DFT results

## Al<sub>6</sub>Ni<sub>3</sub>Co<sub>2</sub>Rh (Amm2, #38), neutral Rh-on-Co antisite (site 1 of 2), 24-atom simulation cell, with respect to the elemental phases
PET-OMat-S (machine-learned potential) results
formation energy: -0.84 eV

## Al<sub>2</sub>InNP<sub>2</sub> (100) surface (I-4m2, #119), 3.7 Å thick film
r2SCAN+SOC results
calculated band gap E<sub>g</sub>: 1.28 eV

## LaYBi (P4/nmm), neutral La vacancy, 24-atom cell
r2SCAN+D3(BJ) results
electronic DOS in a window of about ±0.4 eV centered on the Fermi energy: 0.961 states/eV per atom

## RbBS2, (11-20) film, about 8 Å thick, with K for the outermost Rb
HSE06 results
conduction band minimum below the vacuum level: 0.99 eV

## Ca4GeTeSe4 (I4/m)
optB88-vdW results
remark: doubtful: it includes the strain energy of another functional's geometry
enthalpy of mixing ΔH<sub>mix</sub> from the I4 end members Ca<sub>4</sub>GeSe<sub>5</sub> and Ca<sub>4</sub>GeTe<sub>5</sub>: 4.428 meV atom⁻¹

## NiCoFe<sub>10</sub> (P-1, #2)
SevenNet-0 (machine-learned potential) results
aggregate shear-wave velocity V<sub>S</sub>: 2.434 km s⁻¹
Debye characteristic temperature from elastic data: 359.6 K

## ordered Zr<sub>0.5</sub>Ti<sub>0.5</sub>Pd (P4/mmm, #123)
PBEsol results
volume: 16.6 Å³ per atom

## YB<sub>6</sub> (Pm-3m, #221), substitutional C impurity at the B site, site fraction 1/24
r2SCAN results
electronic DOS in a window of about ±0.4 eV centered on the Fermi energy: 0.123 states/eV per atom